First-principles data

Within rev-vdW-DF2, Ir_3 on H-terminated α-cristobalite SiO2(101) (Si-H density 4.9 nm⁻²) (lowest-energy configuration found, surface reaction allowed) (remark: the same calculation in r2SCAN+rVV10 missed its lab check; may include a change of the surface itself; it reacts with the surface, and a lower structure may well be missing) is found to have an Eb = [n E_adatom/slab − E_cluster/slab − (n − 1) E_slab]/n of 1.67 eV.

An In atom (bonded to 5 O; 3.22 Å from the defect) at interstitial H (charge -1; as a hydroxyl; nearest metals Zn at 2.5 Å, In at 2.6 Å, In at 2.6 Å, Ga at 2.7 Å and Zn at 2.9 Å) in amorphous In-Ga-Zn oxide (In:Ga:Zn = 5:1:6) was studied in DFT-r2SCAN (remark: such values missed their lab check, which had only other elements; a learned potential made the glass; it may ionize in a larger cell; metals trap two of the electrons, and in HSE06 such forms are almost never as stable as charge +1), where its ¹¹⁵In C_Q equals 221 MHz and its electric-field-gradient (EFG) asymmetry η equals 0.66.

Within scalar-relativistic r2SCAN, an isolated neutral Tc–Cd atom pair (minimum-energy electronic state among those found) is found to have a gap from the lowest to the next electron configuration found with the atoms 0.9 Å apart of 0.33 eV, a gap from the lowest to the next electron configuration found with the atoms 1 Å apart of 0.55 eV, a gap from the lowest to the next electron configuration found with the atoms 1.1 Å apart of 0.59 eV, a gap from the lowest to the next electron configuration found with the atoms 1.2 Å apart of 0.33 eV, a gap from the lowest to the next electron configuration found with the atoms 1.3 Å apart of 0.03 eV and a gap from the lowest to the next electron configuration found with the atoms 1.4 Å apart of 0.20 eV.

Within transition-state theory on ωB97M-V//r2SCAN+rVV10, the reaction [C6H13S]* + HfCl4 → Cl* + [C6H13S]HfCl3 at a full inhibitor layer of hexanethiol (bound by HexSH + OH* → C6H13S* + H2O; 4.2 per nm²) on amorphous HfO2 with 6.7 OH/nm² (1.19 nm² slab cell, gas phase at 10 Pa) (remark: not checked against measurements; from a constrained structure, not a true saddle; one patch of a glass that a learned potential made; the top may be a constrained point on the way into the layer; with estimated vibrations) is found to have an Arrhenius activation energy Ea with the adsorbed state as initial state, T = 250 °C of 1.14 eV, a log10[k(250 °C)/s⁻¹] for the adsorbed precursor state reacting of 2.1 and a log10 of the reactive sticking probability at 250 °C of -6.6.